At the r2SCAN on HSE06 geometries level, a silicon–chlorine defect pair (SiZr–ClO) in baddeleyite (zirconium oxide) (charge 0, spin 1/2, on the O site with 3 Zr at a mean 2.09 Å, about C1 symmetry, nucleus: Cl with 1 Si at 2.35 Å, 2 Zr at 2.54 Å and 1 O at 2.70 Å, part of the defect, 2.54 Å from the atom with the most spin) (remark: this charge is never the stable one) shows a ³⁵Cl quadrupole coupling constant of -20.2 MHz and a net spin within the atom's Voronoi cell of 0.009 electrons.